Computed values

PBEsol on r2SCAN geometries predicts that Sb on Ti's site in TiSi (Pnma) (remark: not checked against measurements) has a heat of solution of antimony (references: bulk Sb and bulk Ti) of 4.90 eV.

r2SCAN+rVV10 gives the reaction GaCH3* → Ga* + CH3* (decomposition of an adsorbed fragment; the group's CH3 moves to a surface Ge atom that is three or more bonds from its site) bridging neighbouring atoms of two dimers in one row (Ge and Ge) on (001)-(2×1) surface of Ge, clean away from the reaction site (2.56 nm² cell) a zero-point vibrational energy correction to the barrier height of -0.02 eV and a change in zero-point energy on reaction of 0.02 eV.

PBEsol on HSE06 geometries predicts that an O vacancy with added N (charge -1; 1.3 Å into the amorphous InGaZnO4 from the interface; nearest its centre are N at 0.0 Å, Ga at 1.9 Å and In at 2.1 Å) in a stack of amorphous SiO2 on amorphous InGaZnO4 (remark: atoms' shifts narrowly missed their lab check; one small model of the interface) has an initial-state O 1s binding energy shift due to the defect, for a single atom 3.1 Å from the defect centre of -0.16 eV, a defect-induced ΔEB(O 1s) (initial state, averaged over 2 atoms 3.2 Å from the defect center) of -0.24 eV, an initial-state O 1s binding energy shift due to the defect, for a single atom 3.3 Å from the defect centre of -0.26 eV, a defect-induced O 1s BE shift without final-state effects (one atom 3.4 Å from the defect center, lower signed value of the 2 site types there) of -0.41 eV, a defect-induced ΔEB(O 1s) (initial state, one atom 3.4 Å from the defect center, higher of 2 distinct values there) of -0.29 eV and a defect-induced ΔEB(Si 2p) (initial state, averaged over 2 atoms 3.5 Å from the defect center) of -0.35 eV.

rev-vdW-DF2 gives CH3CH2CH2CH2 on θ-CuAl2(101), Al/Cu termination a minimum bond length from adsorbed-species carbon to surface aluminum of 2.02 angstrom and a length of the longest C-C bond within the adsorbed species of 1.53 angstrom.

HSE06 ΔSCF on r2SCAN+rVV10 geometries gives a C atom (in C7H9Mn; bonded to 3 C and Mn) of the adsorbed product of the step O-H* + Mn(EtCp)2 → O-Mn(EtCp)* + EtCpH on α-cristobalite SiO2(101) with 4.9 single silanols per nm² (coverage 0.61 per nm²) (remark: not checked against measurements; the free molecule's spin state is unsure; the product may have lower forms) a C 1s XPS peak shift in binding energy, referenced to C with 4 bonded H neighbours in CH4 vapour of -1.24 eV.

RPBE//rev-vdW-DF2 gives the surface reaction CNH_ads → NH_ads + C_ads at the Si/Ti-terminated (0001) surface of Ti5Si3 (remark: the program warned about an electronic state; an adsorbed atom has sunk below the surface; no saddle was found on the path) a proposed-path barrier height above the adsorbed initial state of 0.00 eV.

optB88-vdW//rev-vdW-DF2 predicts that the reaction Ru(CH2CHCHCH2)(PhEt)* → Ru(CH2CHCHCH)(PhEt)* + H* on Ru(0001) precovered with 7.5 H per nm² (1.59 nm² cell, PhEt: ethylbenzene) (remark: the same calculation in rev-vdW-DF2 missed its lab check on clean surfaces' barriers; the barrier may be far too high, as the path may not begin at the reactant's lowest pose) has a change in apparent activation energy relative to the clean surface, both measured from the gas phase of 0.57 eV.

r2SCAN+rVV10 predicts that the reaction AsH3(g) → AsH2* + H* (dissociative adsorption; AsH2 goes to the Ge atom and H to the P atom) at the two atoms of one dimer (bare Ge and bare P) on clean Ge(001)-2×1 (2.56 nm² cell) (remark: this method missed its lab check on barriers) has a ΔETS with reactants at infinite separation as reference of 0.01 eV and an activation energy of the reverse reaction of 1.50 eV.